Simulation summary

Crystal, Space group, Case, Theory, Remark, top zone-centre optical mode [cm⁻¹]
Mg5S2Te3, I-4m2, +3.6% shear strain between [110] and [001], DFT (PBEsol), without LO-TO splitting, 331
Sr2TaNO3, "Cmcm, No. 63", -1.2% biaxial strain in the (010) plane, DFT (PBEsol), without LO-TO splitting, 990
ZrNi5, Cmmm, -, hybrid DFT (HSE06), without LO-TO splitting, 255
Zr2MoAu, Fm-3m, +2% biaxial strain in the (001) plane, hybrid DFT (HSE06), without LO-TO splitting, 203
Al2PAs, "P2_1/m, No. 11", -, DFT (PBEsol), without LO-TO splitting, 420
Ba3Sb2O8, R-3m, -, DFT (PBEsol), without LO-TO splitting, 750
MgCu2Zn2O5, "R3m, No. 160", on the lattice of MgCd2Zn2O5, DFT (PBEsol), without LO-TO splitting, 469
Hf4NiCu, "P4/mmm, No. 123", -, DFT (r2SCAN), without LO-TO splitting, 169